Simulation summary

crystal	symmetry	system	functional	result
CrRh3	No. 221	-	DFT (r2SCAN)	length of lattice vector a 3.791 Å; crystal density 10.99 g/cc; nearest-neighbor distance averaged over all atoms 2.681 Å; average distance between Rh and its 12 nearest neighbours 2.681 Å
Pb4Sn3S7	No. 160	Bi on the Pb site (BiPb) (site 2 of 4), 25% Bi	DFT-PBEsol	length of lattice vector a 4.165 Å; c 69.47 Å; avg. dopant–NN distance (6 neighbors) 2.855 Å; atomic volume change ΔΩ/Ω_0 0.255 %